{"formula": "Al8Th3La", "sg": "Pmmn, no. 59", "xc": "r²SCAN", "remark": "the magnetic order is undecided", "largest atomic magnetic moment [Bohr magnetons]": 0.19, "magnetization [T]": 0.01, "Fermi-level spin polarization magnitude [%]": 17}